Calculated properties

r2SCAN predicts that RuCoSi [P4/nmm] has an average volume of cobalt atoms by Bader partitioning of 10.2 Å³, an average volume of ruthenium atoms by Bader partitioning of 15.9 Å³ and an average volume of silicon atoms by Bader partitioning of 10.4 Å³.
r2SCAN+rVV10 shifted to the HSE06 gap predicts that RbAgZrTe3 [P21/m] has a n(589 nm) at 15° from the a axis of 3.09, a RI at 589 nm (along b) of 3.33 and a refractive index n for 589 nm light polarised at 36° to the c axis of 4.23.